Calculated properties

IrCo2Si6 (space group Immm, orthorhombic)
functional: DFT-r2SCAN
remark: doubtful: it includes the strain energy of another functional's geometry
formation energy: -0.4 eV per atom

PdCoNi2 (space group F-43m, cubic)
functional: DFT-PBEsol
formation energy: 0.2 eV per atom

La2FeAlO6 (space group Fm-3m)
functional: DFT-PBEsol
formation energy: -2.9 eV per atom

breathing pyrochlore CuGaCr4S8
functional: DFT-PBE
formation energy: -0.7 eV per atom